Computed values

r2SCAN+rVV10//rev-vdW-DF2 run on atomic oxygen on the (211) surface of rhodium precovered with 1.7 ethylcyclopentadienyl groups per square nanometer, surface cell area 1.78 nm² (remark: the same calculation in rev-vdW-DF2 missed its lab check on clean surfaces; the slab's lower magnetic state isn't used) finished: formation energy relative to H2O(g) and H2(g) = -0.04 eV
rev-vdW-DF2 run on CCH2CHCC adsorbed on Ir(100) (remark: this method missed its lab check) finished: formation energy relative to CH4(g) and H2(g) = 4.40 eV